Computed values

rev-vdW-DF2 run on otherwise H-covered Si(110), band of the rock of SiH2 bonded to Cl and Si (mixed with the motion of the slab's own bonds; Si-Cl stretch of Cl bonded to Si; one mode per cell) at the reacting site after the step SiH2Cl2(g) → SiH2Cl* + Cl* (at two bonded surface atoms (bare Si and bare Si)), 1.3 nm² cell (remark: not checked against measurements; the product may have lower forms) finished: IR intensity per cell from the dynamic dipole normal to the surface = 1.0 km/mol
r²SCAN+rVV10 run on α-cristobalite SiO2(101) with a single-silanol density of 4.9 nm⁻², band of the bend of OH bonded to Si (mixed with the Si-O stretch of OH bonded to Si; the higher in wavenumber of 2 such; 4 modes per cell) at the reacting site after the step Hf-O-H* + HfCl4 → Hf-O-HfCl3* + HCl (earlier: HfCl4 binds at O-H and loses Cl as HCl, then H2O replaces the grafted group's Cl with OH, releasing HCl (three times)), 1.6 nm² per periodic cell (remark: not checked against measurements; the product may have lower forms) finished: IR intensity per cell from the dynamic dipole normal to the surface = 160 km/mol